First-principles data

Task: estimate the HISS result for substitutional hydrogen on an oxygen site, H_O, in amorphous indium gallium zinc oxide (In:Ga:Zn = 1:1:4) (remark: a learned potential made the glass; not checked against measurements).
Answer: reaction energy per H for filling the vacancy with H from H2(g), standard deviation over sites (q = 0 empty, q = +1 filled, EF at CBM) 0.23 eV and reaction energy per H for filling the vacancy with H from H2(g), standard deviation over sites (q = +2 empty, q = +1 filled, EF at CBM) 0.32 eV